Calculated properties

Q: What does r²SCAN give for NbAlN2 (space group I41/amd)?
A: The density of states N(E) averaged over approximately E_F ± 0.2 eV is 0.208 states/eV per atom.

Task: estimate the r2SCAN-L result for Mg3Pt2Au (space group P4/mmm) (+1.5% biaxial strain in the (110) plane, other dimensions held).
Answer: density of states N(E) averaged over approximately E_F ± 0.2 eV 0.269 states/eV per atom, strain-induced change in total energy 5.158 meV atom⁻¹ and average in-plane stress (tensile positive) 3.461 GPa